DFT results

The recoil ejection of H from the surface of Si0.5Ge0.5(100)-(2×1), with one H on each dimer atom, then modified (added O: 13.1 per nm²) (kick along the outward normal to the H atom, which has 1 H-O bond to the surface and is outermost, 1.22 nm² cell at 0 K) was studied in PBEsol on r2SCAN geometries (remark: not checked against measurements), where its energy to remove a neutral H atom to infinity without relaxation equals 5.23 eV.

The recoil ejection of Al(NH2) from the surface of AlN(0001) with every top Al capped, three quarters by NH2 and one quarter by NH3 (T = 0 K, supercell area 1.00 nm², outward normal recoil of the whole Al(NH2) species, with its Al atom 2.42 Å deeper than the topmost atom and 3 Al–N bonds to the surface) was studied in DFT-r2SCAN (remark: not checked against measurements), where its energy to remove a neutral Al(NH2) fragment to infinity without any relaxation equals 9.73 eV.

Within DFT-r2SCAN, the recoil ejection of SiF from the surface of Si(100)-(2×1), with one OH and one H on each dimer, and every OH on the same side of the row, then modified (OH replaced by F: 3.4 per nm²) (kick along the outward normal to the group SiF as a whole, which has 3 Si-Si bonds to the surface and whose Si lies 1.51 Å below the highest atom, 1.18 nm² cell at 0 K) (remark: this method missed its lab check on differences between elements' cohesive energies) is found to have an energy to remove a neutral SiF fragment to infinity without any relaxation of 6.39 eV.

The recoil ejection of HfS3 from the surface of initially bare monoclinic HfO2(-111), then modified (O replaced by S: 5.3 per nm²) (kick along the outward normal to the group HfS3 as a whole with ligands that it shared with its neighbours, which has 3 Hf-O and 5 S-Hf bonds to the surface and whose Hf lies 1.44 Å below the highest atom, 1.31 nm² cell at 0 K) was studied in HSE06 on r2SCAN geometries (remark: not checked against measurements), where its energy to remove a neutral HfS3 fragment to infinity without any relaxation equals 17.32 eV.

Within DFT-r2SCAN, the recoil ejection of Si from the surface of amorphous SiO2 with 1.4 free OH groups per nm² (momentum imparted along the outward normal to Si lying 1.27 Å below the uppermost atom and held to the surface by 4 Si-O bonds, 1.45 nm² surface cell at 0 K) (remark: not checked against measurements; a learned potential made the glass) is found to have an energy to remove a neutral Si atom to infinity without relaxation of 19.47 eV.

Within PBEsol on r2SCAN geometries, the recoil ejection of AlF from the surface of initially clean Al(100) with 12.6 F atoms added per nm² (kick along the outward normal to the group AlF as a whole with ligands that it shared with its neighbours, which has 5 Al-F, 2 Al-Al and 1 F-Al bonds to the surface and whose Al lies 1.16 Å below the highest atom, 1.27 nm² cell at 0 K) (remark: the same calculation in r2SCAN missed its lab check on differences between elements' cohesive energies) is found to have an energy to remove a neutral AlF fragment to infinity without any relaxation of 9.03 eV.

The recoil ejection of Ti from the surface of bare C54-TiSi2(001) (kick along the outward normal to the Ti atom, which has 2 Ti-Ti and 8 Ti-Si bonds to the surface and lies 0.07 Å below the highest atom, 1.57 nm² cell at 0 K) was studied in RPBE on r2SCAN geometries (remark: not checked against measurements; the free atom's calculated spin isn't the real one's), where its energy to remove a neutral Ti atom to infinity without relaxation equals 6.51 eV.

Within r2SCAN+rVV10 on r2SCAN geometries, the recoil ejection of WCl from the surface of initially clean W(110) with 7.1 Cl atoms added per nm² (whole WCl group kicked away from the surface along its normal, ligands shared with neighbours included, 10 W-W, 1 W-Cl and 2 Cl-W surface bonds, W 1.93 Å below the topmost atom, 0.85 nm² slab cell at 0 K) (remark: the same calculation in r2SCAN missed its lab check on differences between elements' cohesive energies) is found to have an energy to remove a neutral WCl fragment to infinity without any relaxation of 10.97 eV.

The recoil ejection of O from the surface of Ru(0001), with a quarter layer of O in hcp hollows (2×2) (kick 50° from the outward normal at a random open azimuth to the O atom, which has 3 O-Ru bonds to the surface and is outermost, 1.01 nm² cell at 0 K) was studied in RPBE on r2SCAN geometries (remark: the same calculation in r2SCAN missed its lab check on differences between elements' cohesive energies), where its energy to remove a neutral O atom to infinity without relaxation equals 5.53 eV.

The recoil ejection of AlF from the surface of F-for-OH exchanged (5.4 nm⁻²) reconstructed amorphous Al2O3 with OH (kick away from the surface along its normal, on AlF as a whole, 2 Al-O and 2 Al-F anchoring bonds, Al 1.39 Å below the topmost atom, 1.11 nm² cell, 0 K) was studied in DFT-r2SCAN (remark: not checked against measurements; a learned potential made the glass), where its energy to remove a neutral AlF fragment to infinity without any relaxation equals 12.76 eV.

Within DFT-r2SCAN, the recoil ejection of H from the surface of hydrogen-terminated germanium (100) in the 2×1 reconstruction (one H at each end of every dimer) (H on top of the slab with 1 H-Ge bond to the surface, kicked 25° off the outward normal along a random unobstructed azimuth, 1.28 nm² lateral cell, 0 K) (remark: this method missed its lab check on differences between elements' cohesive energies) is found to have an energy to remove a neutral H atom to infinity without relaxation of 3.16 eV.

The recoil ejection of CuH from the surface of initially clean Cu(111) with 9.1 H atoms added per nm² (whole CuH group kicked away from the surface along its normal, ligands shared with neighbours included, 9 Cu-Cu, 1 Cu-H and 2 H-Cu surface bonds, Cu 0.93 Å below the topmost atom, 0.66 nm² slab cell at 0 K) was studied in r2SCAN+rVV10 on r2SCAN geometries (remark: the same calculation in r2SCAN missed its lab check on differences between elements' cohesive energies), where its energy to remove a neutral CuH fragment to infinity without any relaxation equals 5.31 eV.

Within DFT-r2SCAN, the recoil ejection of O from the surface of initially bare cubic TaN(100), then modified (added O: 5.2 per nm²) (kick along the outward normal to the O atom, which has 2 O-Ta bonds to the surface and is outermost, 0.77 nm² cell at 0 K) (remark: not checked against measurements; r2SCAN probably overstates the slab's magnetism) is found to have an energy to remove a neutral O atom to infinity without relaxation of 8.06 eV.